| Compound | Space group | System | Method | Computed energy gap [eV] |
|---|---|---|---|---|
| C₁₀H₆Cl₂N₂S₂ | P-1 | P = 3 GPa | DD-r²SCANH | 3.86 |
| Ga₂B₂As₃Sb | P3m1 | under biaxial strain of -2% in the (10-10) plane | TM | 0.00 |